Calculated properties

LDA gives K4InCl5 (space group I4/m) (remark: doubtful: it includes the strain energy of another functional's geometry) a heat of formation of -1.8 eV/atom.

SCAN+rVV10 predicts that silver substituting for cadmium (AgCd) (site 2 of 3) in Mg2Cd3ZnSe6 (space group Cm) (1 in 9) has a calculated widest gap in the density of states around EF of 1.506 eV and a calculated gap between the highest occupied and lowest unoccupied levels of 0.000 eV.

r2SCAN gives the (100) surface of In5PAs4 (space group I4/mmm) (7.9 Å film) a surface energy γ of 0.6 J/m².

MVS predicts that S substituting for C (site 1 of 3) in CrZrTaC3 (space group Imm2) (1 in 15) has a N(E) within ~0.4 eV of EF of 0.301 states/eV per atom, a spin polarization near the Fermi level of 24.78 %, a total spin magnetic moment of the cell of 11.56 Bohr magnetons and a highest spin moment of any atom of 2.605 Bohr magnetons.